Computed values

Task: estimate the r2SCAN molecular dynamics result for one impact of a neutral 35 eV Ar atom on Si(100)-(2×1):Cl with one Cl per dimer Si atom (incident along the normal, aimed at a point 0.1 Å from the middle of the widest gap between the top atoms, on a line that passes 1.90 Å from Si 1.2 Å below the top and 0.15 Å from Si 2.5 Å below the top, slab at 0 K, at the moment of the greatest force on the projectile) (remark: one trajectory, not a mean).
Answer: total force on the impinging particle 44.0 eV/Å, d(projectile–nearest Si) 1.49 Å and kinetic energy E_kin of the bombarding particle 9.47 eV

Task: estimate the r2SCAN molecular dynamics result for one impact of a neutral 6.8 eV Xe atom on clean (111) surface of platinum (target at 0 K, bombarded at 30° to the normal, line of incidence 1.24 and 1.32 Å from two Pt atoms in the top surface plane, when the incident particle experiences the largest force) (remark: one trajectory, not a mean).
Answer: total force on the impinging particle 14.3 eV/Å, d(projectile–nearest Pt) 2.11 Å, depth of the incident particle beneath the highest host atom (negative when above) -1.99 Å and kinetic energy E_kin of the bombarding particle 2.61 eV

Task: estimate the r2SCAN molecular dynamics result for one impact of a neutral 15 eV Ar atom on clean (110) surface of tungsten (arriving at 90° to the surface plane, directed at a point 0.1 Å from the highest tungsten atom, line of approach 0.10 Å from top W and 1.48 Å from W 2.1 Å down from the top, target at 0 K, as the force on the impinging particle reaches its maximum) (remark: one trajectory, not a mean).
Answer: total force on the impinging particle 48.8 eV/Å, d(projectile–nearest W) 1.65 Å, depth of the incident particle beneath the highest host atom (negative when above) -1.60 Å and kinetic energy E_kin of the bombarding particle 0.41 eV

Q: What does r2SCAN molecular dynamics give for one impact of a neutral 25 eV H atom on bare monoclinic HfO2(-111) (incident along the normal, on a line that passes 0.80 Å from O 1.2 Å below the top and 1.59 Å from Hf 1.2 Å below the top, slab at 0 K, at the moment of the greatest force on the projectile) (remark: one trajectory, not a mean)?
A: The total force on the impinging particle is 47.1 eV/Å, the d(projectile–nearest O) is 0.67 Å and the kinetic energy E_kin of the bombarding particle is 15.75 eV.